Computed values

Q: What does r²SCAN give for the 180° ferroelectric domain wall parallel to (100) in the polar orthorhombic (Pca2_1) phase of Hf₀.₅Zr₀.₅O₂ (with the tetragonal pattern reversed and the polar layers in register, cations ordered in planes that alternate along a) (remark: not checked against measurements)?
A: The wall energy is 260.9 mJ/m², the barrier for the whole wall to move one step (with oxygen crossing the cation plane) is 55.1 mJ/m² and the change in polarization across the wall (with oxygen crossing the cation plane) is 137.1 μC/cm².

Q: What does GGA-PBEsol give for the 180° ferroelectric domain wall parallel to (010) in the polar orthorhombic (Pca2_1) phase of ZrO₂ (with the tetragonal pattern reversed and the polar layers in register, which is locally Pbca, strained across the polar axis by -1.5% along a and 0% along b) (remark: not checked against measurements)?
A: The wall energy is -26.2 mJ/m², the barrier for the whole wall to move one step (with oxygen staying in its cation tetrahedron) is 385.2 mJ/m² and the change in polarization across the wall (with oxygen staying in its cation tetrahedron) is 113.1 μC/cm².